Within rev-vdW-DF2, CuGe$_{2}$SnO$_{5}$ [P3m1] (+0.75% uniaxial strain along [1-100]) is found to have a theoretical band gap of 0.00 eV. Measurements on unstrained BaTiO3 (perovskite, P4mm) find a band gap of 3.3 eV (approximate). Within GW (G0W0 from PBE), BTO (BaTiO$_{3}$) [Amm2] (+1.5% biaxial strain in the (001) plane) is found to have a theoretical band gap of 4.02 eV. Fe$_{3}$Co$_{2}$Mn [P$\bar{3}$m1] was studied in MACE-MPA-0 (machine-learned potential), where its modulus of rigidity (Hill average) equals 85.85 GPa, its modulus of elasticity (Hill average) equals 219.9 GPa, its elastic tensor component C$_{11}$ equals 320.2 GPa, its elastic tensor component C$_{12}$ equals 107.9 GPa, its elastic tensor component C$_{13}$ equals 72.82 GPa and its elastic tensor component C$_{33}$ equals 356.8 GPa. Cr$_{3}$ReSi$_{4}$ [R3] was studied in GGA-PBEsol, where its average volume per atom equals 12.3 Å^3/atom.